Simulation summary

At the MS2 level, tetragonal AgCuAu2 (P4/mmm, tetragonal) shows a density of states within about 0.2 eV of the Fermi level of 0.293 states/eV per atom and a mean Fermi velocity of 10.63 10⁵ m/s.
At the GGA-PBEsol level, KIn2CSb (P4mm) (remark: doubtful) shows a density of states within about 0.2 eV of the Fermi level of 0.287 states/eV per atom.
According to DFT-LDA, trigonal Zr2NbN3 (P-3m1, trigonal) ((0001) plane strained biaxially by +2%, remaining dimensions unchanged) has a density of states within about 0.2 eV of the Fermi level of 0.384 states/eV per atom.
At the DFT-LDA level, Fe2SSe (P4/nmm) (+3% biaxial strain in the (001) plane) (remark: doubtful) shows a density of states within about 0.2 eV of the Fermi level of 0.632 states/eV per atom.
At the GGA-PBEsol level, orthorhombic NbW2Si6 (C222, orthorhombic) (under uniaxial strain of +2% in the [100] direction) shows a density of states within about 0.2 eV of the Fermi level of 0.245 states/eV per atom, an energy relative to the unstrained cell of 6.145 meV/atom and a uniaxial stress, positive in tension of 7.082 GPa.
At the GGA-PBE level, Ru3Sb4 (C2/m) (+1.5% uniaxial strain along [010]) shows a density of states within about 0.2 eV of the Fermi level of 0.579 states/eV per atom.
According to WC, gamma-TiH (P42/mmc) has a density of states within about 0.2 eV of the Fermi level of 0.595 states/eV per atom and a mean Fermi velocity of 2.406 10⁵ m/s.
According to r2SCAN meta-GGA, hexagonal MgCuO2 (P-6m2, hexagonal) ((0001) plane strained biaxially by +2%, remaining dimensions unchanged) has a density of states within about 0.2 eV of the Fermi level of 0.439 states/eV per atom, a mean Fermi velocity of 2.806 10⁵ m/s and a mean in-plane stress, positive in tension of 5.500 GPa.